crystal  symmetry  system  functional  remark  result
F1 H3 K1 O4 P1  P21/c  -  r²SCAN  -  one-dimensional rms displacement of K atoms at 298 K 0.163 Å; one-dimensional rms displacement of H atoms at 298 K 0.182 Å; one-dimensional rms displacement of P atoms at 298 K 0.125 Å; one-dimensional rms displacement of O atoms at 298 K 0.153 Å; one-dimensional rms displacement of F atoms at 298 K 0.212 Å
Ge3 S1 Se2  C2/m  positive charge carriers (holes)  HSE06+SOC  -  largest ratio of power factor to scattering time at 300 K 5.0 ×10¹⁰ W/(m K² s); largest ratio of power factor to scattering time at 600 K 24 ×10¹⁰ W/(m K² s); largest ratio of power factor to scattering time at 900 K 58 ×10¹⁰ W/(m K² s)
lanthanum lutetium oxide (LaLuO3)  R-3c  -  r²SCAN  has imaginary modes  high-frequency relative permittivity 4.38; optical index n 2.09; birefringence Δn 0.125; sub-bandgap reflectance 0.125; electronic part of the polarisability (αel) 9.32 Å³ per formula unit; highest infrared-active longitudinal optical mode frequency 613 cm-1
P3 Ru1  P-1  positive charge carriers (holes)  r2SCAN+SOC  The undoped crystal's own electrons and holes change the coefficient by 10 μV/K or more up to 10¹⁸ per cm³ at 900 K, and the second set's often at heavier doping and lower temperature too. Those values hang on the gap, and on giving electrons and holes the same relaxation time. r2SCAN usually makes a gap too narrow. HSE06 gives these bands a gap of 1.91 eV  largest ratio of power factor to scattering time at 300 K 9.9 ×10¹⁰ W/(m K² s); largest ratio of power factor to scattering time at 600 K 20 ×10¹⁰ W/(m K² s); largest ratio of power factor to scattering time at 900 K 27 ×10¹⁰ W/(m K² s)